First-principles data

CaScIO6 (P-31c, #163); r²SCAN; I–O nearest-neighbor distance 1.88 Å; Sc–O nearest-neighbor distance 2.11 Å; Ca–O nearest-neighbor distance 2.40 Å
Pb2VBr6 (R-3, #148); r2SCAN+U+rVV10; V–Br nearest-neighbor distance 2.63 Å; Pb–Br nearest-neighbor distance 3.03 Å
Y4Ta2In3C3 (C2/c, #15); r²SCAN; Ta–C nearest-neighbor distance 2.13 Å; Y–C nearest-neighbor distance 2.48 Å; smallest indium–indium separation d_min 2.93 Å
LuBiCl6 (C2, #5); r2SCAN+rVV10; Lu–Cl nearest-neighbor distance 2.59 Å; Bi–Cl nearest-neighbor distance 2.72 Å